Simulation summary

We ran GGA-PBE on a substitutional W impurity at the Ta site (W<sub>Ta</sub>) (site 1 of 2) in TaN (P6<sub>3</sub>/mmc) (1-in-16 replacement) and found that its density of electronic states g(E) within roughly 0.4 eV on either side of the Fermi level is 0.254 states/eV per atom.